Simulation summary

Formula	Symmetry	Case	Theory	Average volume per atom [Å³/atom]
hexagonal CsMgBr3	P6_3/mmc	-	PET-OMat-S (machine-learned potential)	35
hexagonal AlBNP	P-6m2	uniaxial strain ∥ [11-20]: -3%	LDA	14
rhombohedral CdHg6Se3Te4	R3m	-	r²SCAN	33
tetragonal Sr2TiTaO6	P4/mmm	-	LDA	12